DFT results

* monoclinic ordered In₀.₅Ga₀.₅AlSe₃ (No. 8): r2SCAN+D3(BJ) average distance from In to its 6 nearest neighbors 2.745 Å, average distance from Ga to its 6 nearest neighbors 2.630 Å
* Pt2CuGa (I4/mmm), neutral Cu-on-Pt antisite, 32-atom cell, from the pure elements: rev-vdW-DF2 (remark: doubtful: it includes the strain energy of another functional's geometry) E_f 0.63 eV
* cubic LiF (No. 225), neutral V_{Li}, 32-atom host supercell: DFT (PBEsol) cell spin magnetic moment 1 Bohr magnetons, maximum spin magnetic moment on a single atom 0.083 Bohr magnetons
* hexagonal PtAg₅ (No. 189), (101̄0) surface, 12.8 Å slab: DFT (r2SCAN) specific surface energy 1.07 J m⁻²
* ScBiTe₃, neutral Sc_{Bi} in a sheet, 35-atom host supercell: DFT (LDA) (remark: doubtful) EA 4.80 eV
* trigonal AuSnBi (No. 156): PET-OMat-S (machine-learned potential) elastic constant C44 12.90 GPa, Poisson's ratio (Hill) 0.419, polycrystalline longitudinal sound velocity 2.222 km s⁻¹, shear sound speed (polycrystalline) 0.831 km s⁻¹, θ_D from elastic constants 92.96 K
* Hf2ZrVSe8 (P2/m), Nb substituting for Hf (site 1 of 2), 1 in 4: rVV10 density of states N(E) averaged over approximately E_F ± 0.4 eV 0.301 states/eV per atom, spin polarization ratio near the Fermi energy 57.75 %, cell spin magnetic moment 2.999 Bohr magnetons, maximum spin magnetic moment on a single atom 1.480 Bohr magnetons
* Ti4N (Cmmm), F substituting for N, 1 in 6: DFT (PBEsol) substitutional energy 0.45 eV
* KAuSe2 (P4/mbm): hybrid DFT (HSE06) calculated largest eigenvalue gap in the neighborhood of the Fermi level 1.659 eV, calculated gap between the highest occupied and lowest unoccupied levels 1.659 eV
* rhombohedral Ta₂NbCo₉ (No. 166), (0001) surface, 18.5 Å slab: hybrid DFT (HSE06) (remark: doubtful: it includes the strain energy of another functional's geometry) specific surface energy -0.48 J m⁻²
* cubic perovskite BaFeO₃, Ni_{Fe}, 1 in every 7 substituted: hybrid DFT (HSE06) (remark: doubtful: the cells may differ in a second way, such as a distortion that only some of them made, so their differences needn't come from the stated change) density of states N(E) averaged over approximately E_F ± 0.4 eV 0.072 states/eV per atom, spin polarization ratio near the Fermi energy 97.76 %, maximum spin magnetic moment on a single atom 3.313 Bohr magnetons
* orthorhombic La₂Ni₃PtSi₂Ge₂ (No. 24): HISS density of states N(E) averaged over approximately E_F ± 0.4 eV 0.397 states/eV per atom, energy of mixing ΔE_mix (reference states: La₂Ni₃PtGe₄ and La₂Ni₃PtSi₄, both in space group P4̄m2) 2.573 meV/atom
* tetragonal IrNi₃CuAl₅ (No. 99), (110) surface, 6.2 Å slab: hybrid DFT (HSE06) work function φ 4.83 eV
* Ta₂AlC MAX phase, Cu_{Al}, 1 in every 8 substituted: DFT (r2SCAN) substitutional energy 1.14 eV
* tetragonal Co₂NiAg (No. 139), Pb_{Ag}, 1 in every 9 substituted: r2SCAN-L density of states N(E) averaged over approximately E_F ± 0.4 eV 1.071 states/eV per atom, spin polarization ratio near the Fermi energy -70.54 %, maximum spin magnetic moment on a single atom 1.853 Bohr magnetons
* monoclinic Sn₂Si₄C₅Ge (No. 3): DFT (LDA) calculated largest eigenvalue gap in the neighborhood of the Fermi level 0.404 eV, calculated gap between the highest occupied and lowest unoccupied levels 0.404 eV
* cubic ordered Hg₀.₇₅Zn₀.₂₅S (No. 215): hybrid DFT (HSE06) calculated largest eigenvalue gap in the neighborhood of the Fermi level 1.036 eV, calculated gap between the highest occupied and lowest unoccupied levels 1.036 eV
* orthorhombic EuH₂ (No. 62): MACE-MPA-0+D3(BJ) (machine-learned potential) E_form -0.74 eV/atom
* rhombohedral AlB₃P₄ (No. 160), neutral V_{B} (site 2 of 3), 32-atom host supercell: DFT (LDA) calculated gap between the highest occupied and lowest unoccupied levels 0.000 eV
* monoclinic Pd₄Au₃Sn₂ (No. 12), (001) surface, 8.4 Å slab: DFT (r2SCAN) work function φ 4.88 eV
* tetragonal Hf₄CN₃ (No. 123), (110) surface, 4.5 Å slab: DFT (r2SCAN) specific surface energy 1.79 J m⁻²
* delafossite AgAlO₂ (No. 166), S_{O}, 1 in every 26 substituted: hybrid DFT (HSE06) (remark: doubtful: it includes the strain energy of another functional's geometry) substitutional energy 3.74 eV
* monoclinic TiNbCN (No. 12), W_{Ti} (next to 5 C and 1 N), 1 in every 12 substituted: hybrid DFT (HSE06) density of states N(E) averaged over approximately E_F ± 0.4 eV 0.307 states/eV per atom
* CsAsH (C2/m), Si substituting for As, 1 in 12: r2SCAN+D3(BJ)-ATM calculated largest eigenvalue gap in the neighborhood of the Fermi level 0.658 eV, calculated gap between the highest occupied and lowest unoccupied levels 0.658 eV
* tetragonal Ca₂CoNiO₂ (No. 121): HISS magnetic moment 0.17 μ_B/atom
* Sr2CaP2O8 (R-3m): DFT (LDA) mean atomic volume 11.7 A^3/atom
* Na2TiTeO6 (R3), F substituting for O (site 2 of 2), 1 in 18: DFT (PBEsol) calculated largest eigenvalue gap in the neighborhood of the Fermi level 1.665 eV, calculated gap between the highest occupied and lowest unoccupied levels 0.034 eV
* A15 Nb3Sn (Pm-3n), Be substituting for Sn, 1 in 8: DFT (r2SCAN) a-axis lattice constant 5.277 Å, average distance from the dopant site to its 12 nearest neighbors 2.832 Å, relative change in volume per atom -1.567 %
* trigonal TiNbCAs (No. 164), (112̄0) surface, 8.1 Å slab: optB88-vdW (remark: doubtful: it includes the strain energy of another functional's geometry) specific surface energy 2.40 J m⁻²
* Mg3La3PdAu2 (P31m): hybrid DFT (HSE06) density of states N(E) averaged over approximately E_F ± 0.4 eV 0.704 states/eV per atom
* Hf5Te4 (I4/m), P substituting for Te, 1 in 12: DFT (PBEsol) substitutional energy -0.47 eV
* tetragonal MgGeP₂ (No. 122): HISS+SOC calculated largest eigenvalue gap in the neighborhood of the Fermi level 2.361 eV, calculated gap between the highest occupied and lowest unoccupied levels 2.361 eV [measured: MgGeP2 (sphalerite, F-43m): band gap 2.0 eV]